Simulation summary

* Cr2ZrO8 (space group P-3m1): r2SCAN+rVV10 ab-plane effective electron mass 1.0 m_e, m$_e$* along c 5.6 m_e
* BiNi$_4$Sb$_3$Sr$_2$ (space group No. 115): r2SCAN g(E$_F$) 0.55 per eV per atom
* ordered YSb$_{0.5}$P$_{0.5}$ (space group No. 166): HSE06 computed energy gap 0.00 eV
* Rb2ScSi4O10F (space group P21/m): r2SCAN average volume of rubidium atoms by Bader partitioning 25.4 Å3, average volume of scandium atoms by Bader partitioning 8.4 Å3, average volume of silicon atoms by Bader partitioning 2.8 Å3, average volume of oxygen atoms by Bader partitioning 17.5 Å3, average volume of fluorine atoms by Bader partitioning 15.8 Å3
* TlCaBrCl2 (space group Cmcm): r2SCAN with spin–orbit coupling magnitude of the valence-band spin splitting 0.00 meV, valence-band spin-splitting constant 0.00 eV Å, conduction-electron spin splitting 0.00 meV, spin-splitting coefficient α$_{CB}$ 0.00 eV Å
* Li$_2$N$_6$Ta$_3$U (space group No. 12): r2SCAN Fermi-level DOS including spin-orbit effects 0.28 per eV per atom
* Ga$_4$IrRhY$_2$ (space group No. 38): r2SCAN color coordinate L* 77, CIELAB red-green coordinate a* 2, CIELAB b* 6, chroma C* 7
* Fe$_2$O$_{15}$P$_5$ (space group No. 7): r2SCAN+U shifted to the HSE06 gap n(0) 1.67, optical dielectric constant 2.78, index of refraction n for 589 nm light 1.69, long-wavelength refractive-index anisotropy 0.044, birefringence at 589 nm 0.050, direct optical absorption onset E$_{onset}$ at 1 μm⁻¹ 3.21 eV
* Ag6SbO6 (space group P-31c): r2SCAN Fermi-level DOS including spin-orbit effects 0.35 per eV per atom
* Cd$_4$F$_6$S (space group No. 137): r2SCAN valence-band separation E$_{v1}$ − E$_{v2}$ 0.00 eV
* Sc5MgAu6 (space group Immm): r2SCAN second-order elastic constant C$_{44}$ 51.3 GPa, second-order elastic constant C$_{55}$ 29.6 GPa, second-order elastic constant C$_{66}$ 50.0 GPa
* Hf$_6$RhZn$_5$ (space group No. 71): r2SCAN absorptive part of the interband relative permittivity at 0.5 eV 52, absorptive part of the interband relative permittivity at 0.75 eV 46, absorptive part of the interband relative permittivity at 1 eV 45, absorptive part of the interband relative permittivity at 1.25 eV 35, absorptive part of the interband relative permittivity at 1.5 eV 28, absorptive part of the interband relative permittivity at 2 eV 22